First-principles data

detailed balance with unit sticking on optB88-vdW//rev-vdW-DF2 gives SiH₂I₂ on the (111) surface of copper (remark: the same calculation in rev-vdW-DF2 missed its lab check on binding energies; an adsorbate has partly split; some starts fell apart, so it may be short-lived) a log10 of the thermal desorption rate constant k_des in s⁻¹ at 200 °C of -4.9, a log10 of the thermal desorption rate constant k_des in s⁻¹ at 300 °C of -1.2 and a log10 of the thermal desorption rate constant k_des in s⁻¹ at 400 °C of 1.3.